Computed values

formula  symmetry  system  theory  remark  result
bare Rh(111) surface  -  Br atom (bonded to 3 Rh of the surface) of reacted HBr (split into Br (on Rh) and H (on Rh)), adsorbed at a surface density of 1.01 × 10¹⁴ per cm²  PBEsol ΔSCF on r2SCAN+rVV10 geometries  other products may be lower  bromine 3d5/2 electron binding energy below the Fermi level after calibration against a single experimental peak 69.20 eV
reaction HCl* → Cl* + H* on Si-terminated CoSi2(111) precovered with 2.0 Co(Cp) per nm²  -  lateral cell area: 1.49 nm²  rev-vdW-DF2  this method missed its lab check on clean surfaces' barriers; the barrier may be too low, as DFT didn't follow the whole path; any barrier to entering the layer is left out  apparent activation energy relative to the gas-phase reactant -0.57 eV
zinc-blende SiGe  F-43m  interstitial O, an ordered alloy, charge 0, atom: Ge with 1 O at 1.80 Å and 3 Si at 2.37 Å, 1.8 Å from the defect  PBEsol ΔSCF on r2SCAN geometries  such values missed their lab check; one k-point can split like atoms by about 0.3 eV; it made Ge-O's shifts about four times too small  Ge 2p core-electron binding energy shift (ΔCEBE) relative to the pristine lattice 0.33 eV
amorphous MgSiO3  -  one H2 molecule  transition-state theory on PBE0-D3(BJ) on r2SCAN+rVV10 geometries  not checked against measurements; a learned potential made the glass; uncertain by an order of magnitude or more; a real film may be far more permeable; in some cells counted from a lower form of the glass, or a lower path may be missing  median log10 gas permeability over 5 cells (mol·m⁻¹·s⁻¹·Pa⁻¹, dilute limit, 25 °C) -35.9; median log10 gas permeability over 5 cells (mol·m⁻¹·s⁻¹·Pa⁻¹, dilute limit, 200 °C) -27.6; median log10 gas permeability over 5 cells (mol·m⁻¹·s⁻¹·Pa⁻¹, dilute limit, 400 °C) -23.4; median log10 gas permeability over 5 cells (mol·m⁻¹·s⁻¹·Pa⁻¹, dilute limit, 900 °C) -19.1